clean monoclinic HfO2(-111) surface, surface Hf atom (bonded to 7 O, and to F of the adsorbate; 1.5 Å below the adsorbate-free surface's top heavy atom) beside reacted F2 (split into 2 × F (on Hf)), adsorbed at an areal density of 0.76/nm² / r2SCAN+rVV10 (remark: other products may be lower) / shortest Hf–O bond 1.98 Å / d_max(Hf–O) 2.32 Å / distance from surface Hf to the bonded F atom of the adsorbate 2.67 Å